Computed values

hBN with C on B(-1,0) B(1,2) N(0,1) N(1,1) and O on N(-1,1) and Be on B(-1,1) at (+2.5, +2.5)% strain
functional: ΔSCF with r²SCAN (spin-purified singlet)
photon energy of the ZPL: 2.397 eV

NV defect (q = −1) in 3C-SiC with strain components of −1%, −1% and +2%
functional: VASP (PBE, k-mesh)
photon energy of the ZPL: 1.050 eV
Stark-shift dipole moment in the z direction: -0.222 D

OV (q = 0) in zinc-blende SiC with one Sn cap atom and strain components (+0.5%, +0.5%, 0%)
functional: VASP (PBE, k-mesh)
photon energy of the ZPL: 1.002 eV
HR parameter S: 1.22
spontaneous emission lifetime: 80.8 ns